Calculated properties

Compound  Space group  System  Functional  Remark  Result
CdAs2  I4122  Nb substituting for Cd, 1 in 8  AM05  doubtful: the moment doesn't fit the electron count, so bands are partly filled on this k-mesh  net spin moment of the cell 1.149 μB; largest spin moment on one atom 0.875 μB
Co3Zn  R-3m  (10-10) surface, 5.1 Å film  hybrid DFT (HSE06)  -  work function 4.30 eV
AlCoIrHf  No. 216  (1 1 0) surface, 6.5 Å thick layer  DFT (PBEsol)  -  mean distance to the nearest neighbour 2.575 Å; distance between the film's outermost nuclei 4.460 Å; shortest distance between two atoms 2.466 Å
Ag2Pd4Al  P1  -  r²SCAN-L  doubtful: it includes the strain energy of another functional's geometry  energy of mixing from Ag6Al and Pd6Al in the R-3 structure -51.26 meV/atom
GdB2  No. 191  (11-20) surface, 8.2 Å thick layer  PBEsol+U  -  density of states within about 0.2 eV of the Fermi level 0.422 states/eV per atom; spin polarisation near the Fermi level -20.35 %; largest spin moment on one atom 6.948 μB
WTi3Si8  No. 21  neutral Si vacancy defect (next to 5 Si, 4 Ti and 1 W), 24-atom supercell, referenced to the pure elements  DFT (r2SCAN)  -  defect formation energy 1.88 eV
ordered BaLaSb0.5As0.5  No. 63  -  PET-OMat-S (machine-learned potential)  -  volume 36.6 Å³ per atom
SnS  No. 129  (1 1 0) surface, 8.8 Å thick layer  MACE-MPA-0 (machine-learned potential)  -  surface energy 0.20 J/m²
InNi2PdSb  No. 156  neutral antisite Ni on the Pd sublattice, supercell of 30 atoms  optPBE-vdW  -  density of states within about 0.4 eV of the Fermi level 0.549 states/eV per atom
Nb4SbSe8  No. 216  (0 0 1) surface, 5.3 Å thick layer  HISS  -  calculated band gap 0.00 eV
MgCa5  No. 189  neutral Mg interstitial, in the calcium-rich limit, using a cell of 36 atoms  PET-OMat-S (machine-learned potential)  -  defect formation energy 0.76 eV
W3Ni2N  P4132  P substituting for N, 1 in 4  DFT-LDA  -  density of states within about 0.4 eV of the Fermi level 0.614 states/eV per atom
Cd4SiGeSe8  Amm2  -  HSEsol  -  onset of strong absorption (10 per μm) 3.123 eV; reflectance at 589 nm 20.42 %; refractive index at 589 nm 2.649; extinction coefficient at 589 nm 0.000; refractive index at 193 nm 2.000; extinction coefficient at 193 nm 1.522
Sr2Ga3  Fdd2  -  PET-OMat-S (machine-learned potential)  -  lowest optical phonon at the zone centre (negative if imaginary) 40.43 cm⁻¹
Y2Ni3ZnGe4  P-4m2  Al substituting for Zn, 1 in 4  r²SCAN+SOC  -  density of states within about 0.4 eV of the Fermi level 0.371 states/eV per atom
CuRhSe4  No. 10  substitutional Fe impurity at the Cu site, 1 out of 4  DFT (r2SCAN)  -  substitution energy 0.07 eV
ordered W1.5Mo0.5C  No. 10  neutral H interstitial, 36-atom supercell, referenced to the pure elements  PET-OMat-S (machine-learned potential)  -  defect formation energy 0.49 eV
AgMgBa  No. 62  -  DFT (r2SCAN)  -  density of states within about 0.4 eV of the Fermi level 0.656 states/eV per atom
In6Pd4Sr  No. 121  (1 0 0) surface, 10.5 Å thick layer  DFT (r2SCAN)  -  surface energy 1.15 J/m²
ordered Cd0.25Hg0.25Zn0.5Se  No. 6  -  PBEsol+D3(BJ)  -  energy of formation -0.40 eV per atom
Cu2MgSiS2TeSe  No. 8  -  MACE-MPA-0 (machine-learned potential)  -  bulk modulus 57 GPa
Co4LaCa  No. 216  neutral antisite Co on the Ca sublattice, supercell of 24 atoms  DFT (PBEsol)  -  density of states within about 0.4 eV of the Fermi level 1.401 states/eV per atom; spin polarisation near the Fermi level -62.84 %; net spin moment of the cell 17.63 μB; largest spin moment on one atom 1.770 μB
In3Pd2Sr2  No. 12  -  hybrid DFT (HSE06)  -  density of states within about 0.2 eV of the Fermi level 0.393 states/eV per atom
ordered InP0.75As0.25  No. 160  (11-20) surface, 6.3 Å thick layer  DFT (r2SCAN)  -  electron affinity 4.47 eV
Al4W  No. 1  -  TPSS  -  density of states within about 0.4 eV of the Fermi level 0.330 states/eV per atom
In5Ga3Te4Se4  Cm  -  r²SCAN+D3(BJ)-ATM  -  hole mass (harmonic mean over directions) 0.345 m_e
hexagonal WO3  P6/mmm  Sc substituting for W, 1 in 6  DFT (PBEsol)  doubtful: the moment doesn't fit the electron count, so bands are partly filled on this k-mesh  net spin moment of the cell 2.183 μB; largest spin moment on one atom 0.208 μB
ordered Sn0.1875Ge0.75Si0.0625  No. 156  substitutional C impurity at the Sn site (site 2 of 3), 1 out of 9  LC-ωPBE  doubtful  calculated widest gap near the Fermi level 4.122 eV; calculated gap between filled and empty levels 4.122 eV
MnTi2SeS5  No. 8  -  hybrid DFT (HSE06)  -  largest spin moment on one atom 3.423 μB
AlY2  No. 62  (0 1 0) surface, 5.1 Å thick layer  PET-OMat-S (machine-learned potential)  -  surface energy 0.90 J/m²
Ta2RuNiSn2  I-42d  Co substituting for Ru, 1 in 4  mTASK  -  calculated widest gap near the Fermi level 0.607 eV; calculated gap between filled and empty levels 0.000 eV
Mg3Si2  No. 96  (1 0 0) surface, 10.4 Å thick layer  DFT-LDA  doubtful: it includes the strain energy of another functional's geometry  surface energy 0.81 J/m²